DFT results

Sn₂Si₄C₃Ge₃ (Pmm2, No. 25), under biaxial strain of +2% in the (010) plane, other dimensions fixed by AM05 => density of states within about 0.4 eV of the Fermi level 0.041 states/eV per atom
TiCo₆Si₅ (Cmmm, No. 65), at 3 GPa by r2SCAN => density of states within about 0.4 eV of the Fermi level 0.374 states/eV per atom, spin polarisation near the Fermi level 18.95 %, largest spin moment on one atom 1.100 μB
BaIn (P1̄, No. 2) by rMS-RPBEl => density of states within about 0.4 eV of the Fermi level 0.642 states/eV per atom
La₅Cd₂Sn (I4/mcm, No. 140), under biaxial strain of -2.4% in the (001) plane by r2SCAN => density of states within about 0.4 eV of the Fermi level 1.248 states/eV per atom, energy relative to the unstrained cell 7.652 meV/atom, mean in-plane stress, positive in tension -1.462 GPa